Computed values

hydroxylated α-Al2O3(1-102), with 4.1 terminal OH and 4.1 bridging OH per nm², after adsorbing 1.6 HCl per nm², 1.22 nm² cell
functional: r2SCAN+rVV10
remark: the starting surface has a lower form
mean Bader charge (added H bonded to 1 O): 0.66 e
mean H-O bond length (added H bonded to 1 O): 1.012 Å

clean Rh(111) surface after uptake of 12.1 F atoms/nm², 0.75 nm² cell
functional: r2SCAN+rVV10
remark: a rebuilt layer, which a real surface needn't reach; r2SCAN+rVV10's magnetism here may be an artefact
mean Bader charge (added F bonded to 2 Rh): -0.58 e
mean F-Rh bond length (added F bonded to 2 Rh): 2.059 Å

clean Ru(10-10) surface after uptake of 26.2 H atoms/nm², 0.92 nm² cell
functional: r2SCAN+rVV10
remark: r2SCAN+rVV10's magnetism here may be an artefact
mean Bader charge (added H bonded to 1 Ru): -0.08 e
mean H-Ru bond length (added H bonded to 1 Ru): 1.595 Å